Simulation summary

[DFT-PBEsol] In3GaBi4 (Pmm2, no. 25), (100) biaxial strain, ε = -1.2%: a-axis length = 4.926 Å, unit cell dimension b = 9.557 Å, lattice parameter c = 4.769 Å, density = 9.244 g cm⁻³, average distance from each atom to its closest neighbor = 3.057 Å, shortest bond length from Bi to its first coordination sphere = 3.019 Å
[DFT (LDA)] PdCuAuIn (F-43m, no. 216), under an applied pressure of 5 GPa: average volume per atom = 15.0 A^3/atom
[DFT-PBEsol] CdS (P63mc): density = 4.835 g cm⁻³, average distance from each atom to its closest neighbor = 2.526 Å, a-axis length = 4.126 Å, lattice parameter c = 67.32 Å, avg. NN distance at the Cd site (4 neighbors) = 2.526 Å [measured: CdS (wurtzite, zincblende): density 4.82 g/cm³ (300 K)]
[HSEsol] Li4SrN2 (I41/amd): calculated band-gap energy = 1.90 eV